According to DFT (PBE), ordered Cs$_{0.25}$Na$_{0.75}$F (Pm-3m) (remark: doubtful: the cell and its end members may not have kept one structure) has a mixing energy relative to CsF and NaF in the Fm-3m structure of 230.3 meV/atom.